Computed values

## Ra<sub>4</sub>ZrO<sub>6</sub>(11-20) surface [#167]
r²SCAN results
E<sub>surf</sub>: 0.6 J m⁻²

## Y6Bi17CoO36 [P1], (210) surface
r²SCAN results
E<sub>surf</sub>: 0.4 J m⁻²

## Bi<sub>17</sub>In<sub>6</sub>GaO<sub>36</sub>(1-20) surface [#1]
r²SCAN results
remark: perhaps lowered by a distortion
E<sub>surf</sub>: 0.4 J m⁻²

## potassium tetraperoxotantalate(101) surface [#121]
r²SCAN results
E<sub>surf</sub>: 0.3 J m⁻²